First-principles data

- RbEr2CuS4 (Cmcm, No. 63): DFT (r2SCAN) mass density 5.56 g/cm^3, energy relative to competing phases -20 meV per atom
- Ti6C3O2 (C2/m, No. 12): DFT (r2SCAN) electron–phonon coupling constant times mean square phonon energy (r2SCAN, including any spin–orbit correction) 575 meV², Allen-Dynes logarithmic average frequency ωln (r2SCAN, any SOC correction included) 37.5 meV
- BeFe2O4 (Pnma, No. 62), temperature: 300: Boltzmann equation in PET-OMat, on a structure that the potential relaxed and DFT didn't (remark: without scattering by spins) average κL at room temperature (MLIP, BTE) 11.00 W/mK, κph at room temperature along the most thermally conductive direction, from the BTE using a machine learning potential (MLP) 12.87 W/mK, κL along the lowest-κ direction at room temperature (MLIP, BTE) 9.28 W/mK, lattice thermal conductivity anisotropy ratio κ_max/κ_min at room temperature (BTE, machine-learned potential) 1.39, Tr(κL)/3 of the isotope-pure crystal at room temperature from the phonon Boltzmann equation with an ML interatomic potential 11.03 W/mK, a-axis lattice thermal conductivity at room temperature (BTE, machine-learned potential) 9.28 W/mK
- Fe13O15 (P-1, No. 2): r2SCAN+U (remark: without scattering by spins) BTE-calculated LTC along the a axis at room temperature using r2SCAN+U 4.05 W/mK, κ_lat,b (300 K, BTE, r²SCAN+U) 3.51 W/mK, κph ∥ c (300 K, BTE, r2SCAN with Hubbard U) 3.56 W/mK, largest eigenvalue of κ_lat (r2SCAN+U, phonon BTE, T = 300 K) 4.16 W/mK, average κL at room temperature without isotope scattering (r2SCAN+U, phonon BTE) 3.69 W/mK
- La4O4Se2S (100) surface (Amm2, No. 38): DFT (r2SCAN) E_surf 0.84 J m⁻²
- CsPaO3 (Pm-3m): DFT (r2SCAN) bulk modulus B 142 GPa
- CrB-type HfAl: DFT (r2SCAN) net transport spin polarization along the majority-spin direction 0.00 %, minimum plasma frequency over all directions 3.60 eV, ωp (maximum over directions) 6.51 eV, ρ × λ 12.7 10⁻¹⁶ Ω m², resistivity times electron mean free path along the axis where the product is smallest 7.1 10⁻¹⁶ Ω m², ρλ figure of merit along the least favorable axis 21.1 10⁻¹⁶ Ω m²
- TiWO4 (I4_1/amd, No. 141): r2SCAN+U formation energy -2.52 eV per atom